Computed values

Q: What does PET-MAD-S 1.6 (machine-learned potential) give for BaSrTe2 (R3m)?
A: The minimum optical phonon frequency ω_min at the Γ point (imaginary modes negative) is 75.07 cm⁻¹.

Q: What does PET-OMat-S (machine-learned potential) give for Co4Cu3Ge2 (P-3m1)?
A: The formation energy from the elements is 0.00 eV/atom.

Task: estimate the HSE result for InGaPSb (Cc).
Answer: maximum phonon frequency at Γ (simulation cell) 348.3 cm⁻¹ and enthalpy of mixing ΔH_mix from the I-42d end members In2PSb and Ga2PSb 8.122 meV atom⁻¹

Q: What does TASK give for ordered Sc0.5In0.5N (Pmmn)?
A: The calculated lowest direct band-gap energy E_dir is 2.878 eV.

Task: estimate the DD-PBE0 result for Mg2HfO4 (Fd-3m) (at 4 GPa).
Answer: calculated band gap E_g 7.24 eV

Q: What does GGA-PBEsol give for ZnLaPO (R-3m) (-4.5% uniaxial deformation along [11-20], cell otherwise fixed)?
A: The strain energy is 22.52 meV atom⁻¹ and the σ_uniaxial (tensile > 0) is -9.245 GPa.

Q: What does PET-MAD-S 1.6 (machine-learned potential) give for AuCu2Al (Pmmm)?
A: The average volume per atom is 13.7 Å³ per atom.

Q: What does r²SCAN give for RbCsSbF5 (Amm2)?
A: The maximum first-shell Rb–neighbour separation r_max is 3.488 Å.

Task: estimate the GGA-PBEsol result for VSnGe2 (Pmc2_1) (in the unit cell of SnSiGe2).
Answer: minimum optical phonon frequency ω_min at the Γ point (imaginary modes negative) 32.21 cm⁻¹

Task: estimate the r2SCAN+D3(BJ)-ATM result for PtCsO6I (P312).
Answer: minimum optical phonon frequency ω_min at the Γ point (imaginary modes negative) 52.54 cm⁻¹, orientationally averaged electronic relative permittivity ε_r,∞ 3.697, n_∞ (orientational average) 1.923 and birefringence (n_e − n_o) -0.455

Task: estimate the GGA-PBEsol result for ZnHg2Mg3Te6 (P3m1) (remark: doubtful: the gap is so narrow that the bands may be inverted).
Answer: hole eff. mass (directional harmonic avg.) 0.095 m_e

Task: estimate the r2SCAN+rVV10 result for Ge2NiCl6 (P-3).
Answer: total magnetic moment per atom 0.22 μB per atom

Q: What does GGA-PBEsol give for alpha-Zr (+4.5% [11-20]/[0001] shear strain)?
A: The mean density of states in a window of roughly ±0.2 eV centred on E_F is 1.092 states/eV per atom, the Fermi velocity averaged over the Fermi surface is 3.007 10⁵ m/s, the orientationally averaged unscreened plasma frequency is 4.136 eV, the ρ × λ (directional average) is 12.66 10⁻¹⁶ Ω m², the strain energy is 2.708 meV atom⁻¹ and the shear stress τ is 0.933 GPa.

Q: What does HSEsol give for KF2 (R-3m)?
A: The calculated band gap E_g is 2.67 eV.

Q: What does AM05 give for InRhO4 (P2_1/c)?
A: The mean density of states in a window of roughly ±0.4 eV centred on E_F is 0.656 states/eV per atom.

Q: What does MACE-MPA-0 (machine-learned potential) give for AlAgSiS4 (I-4)?
A: The formation energy from the elements is -0.71 eV/atom.

Task: estimate the HSE12s+SOC result for ZnIn2 (I4/mcm).
Answer: average volume per atom 22.7 Å³ per atom

Task: estimate the GGA-PBEsol result for Zn2Cd4SSe5 (P3m1).
Answer: C13 39.84 GPa, C33 101.7 GPa, C44 14.82 GPa, ν_VRH 0.356, longitudinal sound velocity v_l (polycrystalline) 3.834 km/s and transverse elastic wave velocity in the polycrystal 1.812 km/s

Q: What does WC give for ordered TiIn0.5Ga0.5 (P4/mmm)?
A: The mean density of states in a window of roughly ±0.2 eV centred on E_F is 0.765 states/eV per atom and the Fermi velocity averaged over the Fermi surface is 3.226 10⁵ m/s.

Task: estimate the HSE result for MnCoAl (P4/nmm) (remark: doubtful).
Answer: bulk modulus K 76 GPa

Q: What does GGA-PBEsol give for AgAuIn2 (P-3m1)?
A: The C44 is 34.40 GPa, the orientationally averaged unscreened plasma frequency is 7.859 eV, the ab-plane unscreened plasma frequency is 8.209 eV, the free-carrier plasma energy in the c direction is 7.109 eV, the ρ × λ (directional average) is 9.216 10⁻¹⁶ Ω m² and the in-plane ρλ product is 8.774 10⁻¹⁶ Ω m².

Q: What does r2SCAN+D3(BJ)-ATM give for Al4Ru2Ti3Sc3 (I4/mmm)?
A: The mean density of states in a window of roughly ±0.4 eV centred on E_F is 0.717 states/eV per atom.

Task: estimate the rVV10 result for Pb2CaBr6 (R-3m).
Answer: C13 13.42 GPa, C33 21.60 GPa, C44 8.24 GPa and ν_VRH 0.307

Q: What does r2SCAN+D4 give for CdCaSi2N4 (I-4)?
A: The hole eff. mass (directional harmonic avg.) is 1.235 m_e.